- gaseous SbMe2(NHtBu), name: (tert-butylamido)dimethylantimony: ωB97M-V//ωB97X-D3(BJ) (remark: not checked against measurements) IP_vert 8.19 eV, IP_ad 7.42 eV
- gaseous CrO2(OH)(OtBu), name: (tert-butoxo)(hydroxo)dioxochromium: r²SCAN-D4//ωB97X-D3(BJ) (remark: not checked against measurements; the double hybrid and the other functionals disagree) IP_vert 10.10 eV, electron affinity at the fixed neutral geometry 1.25 eV, adiabatic electron affinity (AEA) 2.24 eV, anion vertical detachment energy 3.01 eV
- gaseous Fe(NO)2, name: dinitrosyliron: r²SCAN-D4//ωB97X-D3(BJ) (remark: not checked against measurements; an electronic state is unsure) IP_vert 8.28 eV
- gaseous S(OtBu)2, name: bis(tert-butoxo)sulfur: r²SCAN-D4//ωB97X-D3(BJ) (remark: not checked against measurements) IP_vert 7.76 eV, IP_ad 7.20 eV, adiabatic electron affinity (AEA) 0.35 eV, anion vertical detachment energy 2.35 eV
- gaseous Y(NCO)3, name: tris(isocyanato)yttrium: r²SCAN-D4//ωB97X-D3(BJ) (remark: not checked against measurements) IP_vert 9.63 eV, IP_ad 9.67 eV, electron affinity at the fixed neutral geometry 1.56 eV, adiabatic electron affinity (AEA) 1.70 eV, anion vertical detachment energy 1.94 eV
- gaseous Se(OiPr)2, name: diisopropoxoselenium: ωB97M-V//ωB97X-D3(BJ) (remark: not checked against measurements) IP_vert 8.37 eV, IP_ad 7.83 eV, adiabatic electron affinity (AEA) 0.80 eV
- gaseous GaCl2(hfac), name: dichloro(hexafluoroacetylacetonato)gallium: ωB97M-V//ωB97X-D3(BJ) (remark: not checked against measurements) IP_vert 10.75 eV, IP_ad 10.11 eV, electron affinity at the fixed neutral geometry 2.13 eV, adiabatic electron affinity (AEA) 2.75 eV, anion vertical detachment energy 3.28 eV
- gaseous Y(OMe)3, name: trimethoxoyttrium: r²SCAN-D4//ωB97X-D3(BJ) (remark: not checked against measurements; this method's vertical and adiabatic electronic energies are in an impossible order, so at least one is poor) IP_vert 8.25 eV, IP_ad 8.32 eV
- gaseous WFCl5, name: pentachlorofluorotungsten: CCSD(T)//ωB97X-D3(BJ) (remark: not checked against measurements) IP_vert 11.19 eV, IP_ad 10.33 eV, electron affinity at the fixed neutral geometry 3.95 eV, adiabatic electron affinity (AEA) 4.21 eV, anion vertical detachment energy 4.32 eV
- gaseous Pt(MeCp)HMe2, name: hydridodimethyl(methylcyclopentadienyl)platinum: ωB97M-V//ωB97X-D3(BJ) (remark: not checked against measurements) IP_vert 8.08 eV, adiabatic ionization potential with rearrangement of the cation 7.07 eV, AEA (anion rearranges) 0.11 eV, vertical detachment energy of the rearranged negative ion 2.11 eV
- gaseous Ti(MeCp)H3, name: trihydrido(methylcyclopentadienyl)titanium: r²SCAN-D4//ωB97X-D3(BJ) (remark: not checked against measurements) IP_vert 9.18 eV, adiabatic ionization potential with rearrangement of the cation 7.65 eV, electron affinity at the fixed neutral geometry 0.60 eV, adiabatic electron affinity (AEA) 1.02 eV, anion vertical detachment energy 1.29 eV
- gaseous SnEt2Cl, name: chlorodiethyltin: CCSD(T)//ωB97X-D3(BJ) (remark: not checked against measurements) IP_vert 7.66 eV, IP_ad 6.77 eV, electron affinity at the fixed neutral geometry 1.70 eV, adiabatic electron affinity (AEA) 2.35 eV, anion vertical detachment energy 2.75 eV
- gaseous Mo(NCMe)2, name: bis(acetonitrile)molybdenum: CCSD(T)//ωB97X-D3(BJ) (remark: not checked against measurements) IP_vert 7.57 eV, electron affinity at the fixed neutral geometry 0.91 eV, anion vertical detachment energy 1.93 eV